First-principles data

## initially bare MgO(100), then modified (O replaced by 2 Cl: 0.7 per nm²), recoil ejection of Mg from the surface, kick along the outward normal to the Mg atom, which has 4 Mg-O and 1 Mg-Cl bonds to the surface and lies 2.45 Å below the highest atom, 1.41 nm² cell at 0 K
r2SCAN molecular dynamics results
remark: not checked against measurements
estimated kinetic energy remaining in the outward motion of Mg once free of the surface, given a recoil of 12.66 eV: 0.61 eV
estimated kinetic energy remaining in the outward motion of Mg once free of the surface, given a recoil of 14.89 eV: 3.08 eV